{"formula": "gaseous NiBr", "case": "name: nickel monobromide", "xc": "ωB97X-D3(BJ)", "charge on the Ni atom from Hirshfeld population analysis (HPA) [e]": 0.30, "charge on the Br atom from Hirshfeld population analysis (HPA) [e]": -0.30, "integrated spin density on the Ni atom (Hirshfeld partitioning)": 1.00, "integrated spin density on the Br atom (Hirshfeld partitioning)": 0.00}
{"formula": "gaseous Ni(PH3)", "case": "name: (phosphine)nickel", "xc": "ωB97X-D3(BJ)", "charge on the Ni atom from Hirshfeld population analysis (HPA) [e]": -0.09, "Hirshfeld charge on PH3 [e]": 0.09}
{"formula": "gaseous Ni(dmap)2⁺", "case": "doublet, cation of: bis(1-dimethylamino-2-propoxo)nickel", "xc": "ωB97X-D3(BJ)", "charge on the Ni atom from Hirshfeld population analysis (HPA) [e]": 0.36, "Hirshfeld charge on each 1-dimethylamino-2-propoxo ligand [e]": 0.32, "integrated spin density on the Ni atom (Hirshfeld partitioning)": 0.70, "Hirshfeld spin population on each 1-dimethylamino-2-propoxo ligand": 0.15}
{"formula": "gaseous Ni(PF3)4⁻", "case": "doublet, anion of: tetrakis(trifluorophosphine)nickel", "xc": "ωB97X-D3(BJ)", "charge on the Ni atom from Hirshfeld population analysis (HPA) [e]": -0.29, "least positive Hirshfeld charge on one trifluorophosphine ligand [e]": -0.52, "most positive Hirshfeld charge on one trifluorophosphine ligand [e]": -0.07, "integrated spin density on the Ni atom (Hirshfeld partitioning)": 0.05, "lowest Hirshfeld spin population on one trifluorophosphine ligand": 0.03, "highest Hirshfeld spin population on one trifluorophosphine ligand": 0.87}
{"formula": "gaseous Ni(CO)2(OH2)⁻", "case": "doublet, in loosely held pieces, anion of: aquadicarbonylnickel", "xc": "ωB97X-D3(BJ)", "charge on the Ni atom from Hirshfeld population analysis (HPA) [e]": -0.25, "integrated spin density on the Ni atom (Hirshfeld partitioning)": 0.02}
{"formula": "gaseous NiBr2", "case": "name: nickel dibromide", "xc": "ωB97X-D3(BJ)", "charge on the Ni atom from Hirshfeld population analysis (HPA) [e]": 0.35, "Hirshfeld net atomic charge on each bromine [e]": -0.17, "integrated spin density on the Ni atom (Hirshfeld partitioning)": 1.63, "Hirshfeld spin population per Br atom": 0.19}
{"formula": "gaseous Ni(CO)2⁺", "case": "doublet, cation of: dicarbonylnickel", "xc": "ωB97X-D3(BJ)", "charge on the Ni atom from Hirshfeld population analysis (HPA) [e]": 0.45, "Hirshfeld group charge per coordinated carbonyl [e]": 0.28, "integrated spin density on the Ni atom (Hirshfeld partitioning)": 0.98, "Hirshfeld spin population per carbonyl ligand": 0.01}
{"formula": "gaseous Ni(OH)", "case": "name: hydroxonickel", "xc": "ωB97X-D3(BJ)", "charge on the Ni atom from Hirshfeld population analysis (HPA) [e]": 0.28, "total Hirshfeld charge on the hydroxido ligand [e]": -0.28, "integrated spin density on the Ni atom (Hirshfeld partitioning)": 0.91, "Hirshfeld Nα − Nβ for the hydroxo ligand": 0.09}
{"formula": "gaseous NiCp(OH)⁺", "case": "doublet, cation of: (cyclopentadienyl)(hydroxo)nickel", "xc": "ωB97X-D3(BJ)", "charge on the Ni atom from Hirshfeld population analysis (HPA) [e]": 0.45, "Hirshfeld charge on the Cp ligand [e]": 0.63, "total Hirshfeld charge on the hydroxido ligand [e]": -0.07, "integrated spin density on the Ni atom (Hirshfeld partitioning)": 0.94, "cyclopentadienyl ligand spin population from Hirshfeld analysis": -0.16, "Hirshfeld Nα − Nβ for the hydroxo ligand": 0.23}
{"formula": "gaseous NiCp", "case": "name: (cyclopentadienyl)nickel", "xc": "ωB97X-D3(BJ)", "charge on the Ni atom from Hirshfeld population analysis (HPA) [e]": 0.27, "Hirshfeld charge on the Cp ligand [e]": -0.27, "integrated spin density on the Ni atom (Hirshfeld partitioning)": 0.91, "cyclopentadienyl ligand spin population from Hirshfeld analysis": 0.09}
{"formula": "gaseous Ni(CO)2(NH3)", "case": "name: amminedicarbonylnickel", "xc": "ωB97X-D3(BJ)", "charge on the Ni atom from Hirshfeld population analysis (HPA) [e]": -0.05, "Hirshfeld group charge per coordinated carbonyl [e]": -0.10, "ammine ligand charge (Hirshfeld) [e]": 0.26}
{"formula": "gaseous Ni(CO)3(PMe3)⁻", "case": "doublet, anion of: tricarbonyl(trimethylphosphine)nickel", "xc": "ωB97X-D3(BJ)", "remark": "the ion is at best metastable", "charge on the Ni atom from Hirshfeld population analysis (HPA) [e]": -0.18, "least positive net Hirshfeld charge on one coordinated CO [e]": -0.40, "highest q_Hirshfeld among the carbonyl ligands [e]": -0.23, "Hirshfeld charge on the trimethylphosphine ligand [e]": 0.02, "integrated spin density on the Ni atom (Hirshfeld partitioning)": 0.03, "min. Hirshfeld spin on one CO ligand": 0.14}
{"formula": "gaseous Ni(CO)2(CNMe)⁺", "case": "doublet, cation of: dicarbonyl(methyl isocyanide)nickel", "xc": "ωB97X-D3(BJ)", "charge on the Ni atom from Hirshfeld population analysis (HPA) [e]": 0.24, "least positive net Hirshfeld charge on one coordinated CO [e]": 0.19, "highest q_Hirshfeld among the carbonyl ligands [e]": 0.21, "Hirshfeld charge on the methyl isocyanide ligand [e]": 0.35, "integrated spin density on the Ni atom (Hirshfeld partitioning)": 0.91, "min. Hirshfeld spin on one CO ligand": 0.02}
{"formula": "gaseous Ni(CO)(N2)", "case": "name: carbonyl(dinitrogen)nickel", "xc": "ωB97X-D3(BJ)", "charge on the Ni atom from Hirshfeld population analysis (HPA) [e]": -0.06, "Hirshfeld charge on the CO ligand [e]": -0.03, "Hirshfeld charge on the dinitrogen ligand [e]": 0.08}
{"formula": "gaseous NiCl(OH)⁺", "case": "quartet, cation of: chloro(hydroxo)nickel", "xc": "ωB97X-D3(BJ)", "charge on the Ni atom from Hirshfeld population analysis (HPA) [e]": 0.71, "charge on the Cl atom from Hirshfeld population analysis (HPA) [e]": 0.20, "total Hirshfeld charge on the hydroxido ligand [e]": 0.09, "integrated spin density on the Ni atom (Hirshfeld partitioning)": 1.77, "integrated spin density on the Cl atom (Hirshfeld partitioning)": 0.65, "Hirshfeld Nα − Nβ for the hydroxo ligand": 0.58}
{"formula": "gaseous Ni(dmamp)", "case": "name: (1-dimethylamino-2-methyl-2-propoxo)nickel", "xc": "ωB97X-D3(BJ)", "charge on the Ni atom from Hirshfeld population analysis (HPA) [e]": 0.16, "Hirshfeld charge on the 1-dimethylamino-2-methyl-2-propoxo ligand [e]": -0.16, "integrated spin density on the Ni atom (Hirshfeld partitioning)": 0.92, "Hirshfeld spin population on the 1-dimethylamino-2-methyl-2-propoxo ligand": 0.08}
{"formula": "gaseous NiOBr⁺", "case": "triplet, rearranged, cation of: bromooxonickel", "xc": "ωB97X-D3(BJ)", "charge on the Ni atom from Hirshfeld population analysis (HPA) [e]": 0.75, "charge on the O atom from Hirshfeld population analysis (HPA) [e]": -0.13, "charge on the Br atom from Hirshfeld population analysis (HPA) [e]": 0.38, "integrated spin density on the Ni atom (Hirshfeld partitioning)": 1.20, "integrated spin density on the O atom (Hirshfeld partitioning)": 0.50, "integrated spin density on the Br atom (Hirshfeld partitioning)": 0.30}
{"formula": "gaseous NiCl2(AsH3)⁺", "case": "doublet, cation of: (arsine)dichloronickel", "xc": "ωB97X-D3(BJ)", "charge on the Ni atom from Hirshfeld population analysis (HPA) [e]": 0.35, "lowest Hirshfeld partial charge on any Cl atom [e]": -0.05, "highest Hirshfeld charge on any Cl atom [e]": -0.04, "Hirshfeld charge on the arsine ligand [e]": 0.73, "integrated spin density on the Ni atom (Hirshfeld partitioning)": 0.97, "min. Hirshfeld spin on one Cl atom": 0.05}
{"formula": "gaseous NiCl2(OMe2)⁺", "case": "doublet, cation of: dichloro(dimethyl ether)nickel", "xc": "ωB97X-D3(BJ)", "remark": "a ground state's spin is unsure", "charge on the Ni atom from Hirshfeld population analysis (HPA) [e]": 0.51, "Hirshfeld net atomic charge on each chlorine [e]": 0.04, "Hirshfeld charge on the dimethyl ether ligand [e]": 0.42, "integrated spin density on the Ni atom (Hirshfeld partitioning)": 1.61, "min. Hirshfeld spin on one Cl atom": -0.38, "highest Cl Hirshfeld spin population": -0.31}
{"formula": "gaseous NiCl2(thf)", "case": "name: dichloro(tetrahydrofuran)nickel", "xc": "ωB97X-D3(BJ)", "charge on the Ni atom from Hirshfeld population analysis (HPA) [e]": 0.36, "Hirshfeld net atomic charge on each chlorine [e]": -0.30, "Hirshfeld charge on the tetrahydrofuran ligand [e]": 0.24, "integrated spin density on the Ni atom (Hirshfeld partitioning)": 1.72, "Hirshfeld spin population per Cl atom": 0.12, "Hirshfeld spin population on the tetrahydrofuran ligand": 0.05}
{"formula": "gaseous Ni(C2H4)(CO)2⁻", "case": "doublet, anion of: dicarbonyl(ethylene)nickel", "xc": "ωB97X-D3(BJ)", "charge on the Ni atom from Hirshfeld population analysis (HPA) [e]": -0.15, "Hirshfeld charge on the C2H4 ligand [e]": -0.26, "Hirshfeld group charge per coordinated carbonyl [e]": -0.29, "integrated spin density on the Ni atom (Hirshfeld partitioning)": 0.18, "Hirshfeld spin population on the ethylene ligand": 0.12, "Hirshfeld spin population per carbonyl ligand": 0.35}
{"formula": "gaseous NiS⁺", "case": "quartet, cation of: nickel monosulfide", "xc": "ωB97X-D3(BJ)", "charge on the Ni atom from Hirshfeld population analysis (HPA) [e]": 0.67, "charge on the S atom from Hirshfeld population analysis (HPA) [e]": 0.33, "integrated spin density on the Ni atom (Hirshfeld partitioning)": 1.31, "integrated spin density on the S atom (Hirshfeld partitioning)": 1.69}
{"formula": "gaseous Ni(CO)4⁺", "case": "doublet, cation of: tetracarbonylnickel", "xc": "ωB97X-D3(BJ)", "charge on the Ni atom from Hirshfeld population analysis (HPA) [e]": 0.17, "Hirshfeld group charge per coordinated carbonyl [e]": 0.21, "integrated spin density on the Ni atom (Hirshfeld partitioning)": 0.90, "Hirshfeld spin population per carbonyl ligand": 0.03}
{"formula": "gaseous Ni(CO)3(PF3)⁺", "case": "doublet, cation of: tricarbonyl(trifluorophosphine)nickel", "xc": "ωB97X-D3(BJ)", "charge on the Ni atom from Hirshfeld population analysis (HPA) [e]": 0.13, "Hirshfeld group charge per coordinated carbonyl [e]": 0.19, "Hirshfeld charge on coordinated phosphorus trifluoride [e]": 0.31, "integrated spin density on the Ni atom (Hirshfeld partitioning)": 0.92, "Hirshfeld spin population per carbonyl ligand": 0.01, "Hirshfeld spin population on the trifluorophosphine ligand": 0.06}